DFT results

We ran DFT-PBEsol on the sodium lithium niobium oxide NaLiNb2O6 [R3, #146] and found that its formation energy from the elements is -2.6 eV atom⁻¹. When Sb4 Si3 [P63/m, #176] is calculated with DFT-PBE (remark: doubtful), the mean density of states in a window of roughly ±0.4 eV centred on E_F is 0.287 states/eV per atom. When AuAgSn intermetallic [R3m, #160] is calculated with DFT-r2SCAN, the mean density of states in a window of roughly ±0.2 eV centred on E_F is 0.351 states/eV per atom. When the molybdenum rhenium sulfide Mo3ReS8 [Pmm2, #25] is calculated with DFT (LDA) (remark: doubtful: it includes the strain energy of another functional's geometry), the formation energy from the elements is -0.9 eV atom⁻¹. When a 2D slab of boron nitride is calculated with DFT-PBEsol, the wavenumber of the lowest-lying optical phonon at the Brillouin zone centre (negative if imaginary) is 806.6 cm⁻¹. We ran DFT-PBE on a sheet of Zn2In2O5 (on the lattice of Cd2In2O5) and found that its E_vac − E_CBM is 6.3 eV. When Pd3Ag3Sn2 intermetallic [P4mm, #99] (at 10 GPa) is calculated with r²SCAN+D3(BJ), the mean density of states in a window of roughly ±0.2 eV centred on E_F is 0.316 states/eV per atom. We ran rev-vdW-DF2 on 2H-tungsten diselenide (at 4 GPa) and found that its change in cell volume is -6.725 %. When NiFe intermetallic [Fmmm, #69] (-1% uniaxial strain along [100]) is calculated with EAM (force field), the strain energy per atom is 0.599 meV/atom and the σ_uniaxial (tensile > 0) is -1.656 GPa. When the tantalum niobium phosphide TaNbP2 [Imm2, #44] (+2% biaxial strain in the (001) plane, other dimensions held) is calculated with LAK, the calculated bandgap energy is 0.0 eV. We ran MACE-MPA-0 (machine-learned potential) on a 2D slab of Bi2 Ge1 Te4 (-1.6% biaxial strain in its plane) and found that its wavenumber of the lowest-lying optical phonon at the Brillouin zone centre (negative if imaginary) is 25.48 cm⁻¹. When the scandium chromium hydride ScCrH2 [Pmmm, #47] (+2% uniaxial strain along [001], other dimensions held) is calculated with DFT-r2SCAN, the calculated bandgap energy is 0.0 eV.